Simulation summary

compound; symmetry; functional; remark; DOS near E_F (about ±0.2 eV) [states/eV per atom]
Ag-Zn-Tl compound Ag₆ZnTl; P4/mmm; DFT (LDA); doubtful: the k-mesh, or the interpolation on it, may be too coarse; 0.294